According to r²SCAN+rVV10, a 5-layer stack of WSe2 in AbA BcB CaC AcA CaC stacking (stacking listed bottom to top, anions in uppercase) (remark: not checked against measurements) has an interlayer E_bind (per interface) of 22.21 meV/Å^2, a potential step (top vacuum minus bottom vacuum) of -96.4 mV and a vertical 2D polarization (up is positive) of -0.854 pC/m.

At the DFT-LDA level, an antiparallel bilayer of BN sliding from Ab Ba to Ab Cb stacking (stacking listed bottom to top, anions in uppercase) (remark: not checked against measurements; the LDA lacks long-range dispersion) shows an interlayer binding energy (in Ab Ba stacking) of 10.05 meV/Å².